Task: estimate the HISS result for substitutional tin (Sn_In) with additional hydrogen near the a-HfO<sub>2</sub>/a-In<sub>3</sub>GaZn<sub>2</sub>O<sub>8</sub> heterointerface (depth in a-In<sub>3</sub>GaZn<sub>2</sub>O<sub>8</sub> = 1.5 Å, relative to interface 1) (remark: one site in one model; one charge is only metastable; the same calculation in HSE06 missed its lab check).
Answer: (+2/+1) charge transition level above the VBM of amorphous In<sub>3</sub>GaZn<sub>2</sub>O<sub>8</sub> 3.25 eV

Task: estimate the TASK result for O-deficient site (V_O) with added H close to the a-Al<sub>2</sub>O<sub>3</sub>/a-In<sub>3</sub>GaZn<sub>2</sub>O<sub>8</sub> interface (depth in a-In<sub>3</sub>GaZn<sub>2</sub>O<sub>8</sub> = 1.3 Å, relative to interface 1) (remark: one site in one model; a metastable level in HSE06; the passivant doesn't stay bonded at the defect; the same calculation in HSE06 missed its lab check).
Answer: (+2/+1) charge transition level above the VBM of amorphous In<sub>3</sub>GaZn<sub>2</sub>O<sub>8</sub> 1.06 eV